Calculated properties

| Formula | System | Functional | Remark | Ionization potential of the positively poled surface [eV] | Ionisation potential at the negatively polarised face [eV] | Electron affinity E_vac − EC on the side with positive bound polarization charge [eV] | Electron affinity (negative polarization face) [eV] | Computed band gap (counting any surface states) [eV] |
|---|---|---|---|---|---|---|---|---|
| unsupported (001) nanosheet comprising 6 cationic layers of orthorhombic Pca21-HfO2 | polar axis c, with 1 × (F⁻ added on the positive face and O replaced by F on the negative face) per 26 Å² cell | HSE06 on r2SCAN+rVV10 geometries | not checked against measurements; the k-mesh can miss a band edge | 7.22 | 8.16 | 2.08 | 3.02 | 5.14 |